YHBrI (P-3m1, No. 164), atomically thin sheet, 2 ML / r2SCAN+D3(BJ) / CBM depth below vacuum: 2.8 eV
chalcopyrite GaCuS₂ (I-42d, No. 122), point defect Te_Cu, 1-in-8 replacement / HSE06 / energy of substitution: 3.6 eV